Simulation summary

With r²SCAN, we obtain for AuPdScY [Amm2, #38] a field gradient Vzz (Au) of 20.8 ×10²¹ V/m² and a field gradient's asymmetry (Au) of 0.48. With r²SCAN, we obtain for CrIr6W [P4/mmm, #123] a field gradient Vzz (Cr) of -0.14 ×10²¹ V/m², a quadrupole coupling size (Cr) of 0.494 MHz and a highest NQR line (Cr) of 0.247 MHz. Calculations on Cu5Pt [C2/m, #12] with r²SCAN yield a field gradient Vzz (Pt) of -4.61 ×10²¹ V/m² and a field gradient's asymmetry (Pt) of 0.30. Calculations on PdAu2Sn4 [R-3m] with r²SCAN yield a field gradient Vzz (Au) of -7.73 ×10²¹ V/m² and a field gradient's asymmetry (Au) of 0.02. Calculations on FeIrPt2 [Cmmm, #65] with r²SCAN yield a field gradient Vzz (Pt) of -3.70 ×10²¹ V/m² and a field gradient's asymmetry (Pt) of 0.55. With r²SCAN+rVV10, we obtain for Au2F12Ra [P-4m2, #115] a field gradient Vzz (Au) of -3.50 ×10²¹ V/m², a field gradient's asymmetry (Au) of 0.46, a quadrupole coupling size (Au) of 46.3 MHz and a highest NQR line (Au) of 24.0 MHz. Calculations on AuCa4Ga [C2/c, #15] with r²SCAN yield a field gradient Vzz (Au) of 12.9 ×10²¹ V/m², a field gradient's asymmetry (Au) of 0.36, a quadrupole coupling size (Au) of 170 MHz and a highest NQR line (Au) of 86.8 MHz. With r²SCAN, we obtain for Au2Mg5Sn2 [Cmce, #64] a field gradient Vzz (Au) of -16.3 ×10²¹ V/m², a field gradient's asymmetry (Au) of 0.35, a quadrupole coupling size (Au) of 215 MHz and a highest NQR line (Au) of 110 MHz. With r²SCAN+U, we obtain for F6MnPd [R-3, #148] a field gradient Vzz (Mn) of -0.23 ×10²¹ V/m², a field gradient's asymmetry (Mn) of 0.30, a quadrupole coupling size (Mn) of 1.84 MHz, a highest NQR line (Mn) of 0.542 MHz, a field gradient Vzz (F) of 16.7 ×10²¹ V/m² and a field gradient's asymmetry (F) of 0.29. With r²SCAN, we obtain for AgBa6Rh [R-3, #148] a field gradient Vzz (Ag) of 0.39 ×10²¹ V/m² and a field gradient's asymmetry (Ag) of 0.00. Calculations on Ba4CuAu [P21/c] with r²SCAN yield a field gradient Vzz (Au) of -4.61 ×10²¹ V/m² and a field gradient's asymmetry (Au) of 0.44. Calculations on Au2InPd8 [C2/m, #12] with r²SCAN yield a field gradient Vzz (Au) of 0.80 ×10²¹ V/m², a field gradient's asymmetry (Au) of 0.33, a quadrupole coupling size (Au) of 10.6 MHz and a highest NQR line (Au) of 5.37 MHz. With r²SCAN+rVV10, we obtain for AsBrHg3Se4 [P63mc, #186] a field gradient Vzz (Hg) of 37.7 ×10²¹ V/m², a field gradient's asymmetry (Hg) of 0.34, a quadrupole coupling size (Hg) of 353 MHz and a highest NQR line (Hg) of 180 MHz. With r²SCAN, we obtain for Mg4PtSi2 [R-3m, #166] a field gradient Vzz (Pt) of -38.4 ×10²¹ V/m² and a field gradient's asymmetry (Pt) of 0.00. Calculations on BaGePtZn2 [I4mm, #107] with r²SCAN yield a field gradient Vzz (Pt) of -14.7 ×10²¹ V/m² and a field gradient's asymmetry (Pt) of 0.00. With r²SCAN, we obtain for IrNaO8S2 [C2/m, #12] a field gradient Vzz (Ir) of 4.90 ×10²¹ V/m² and a field gradient's asymmetry (Ir) of 0.45.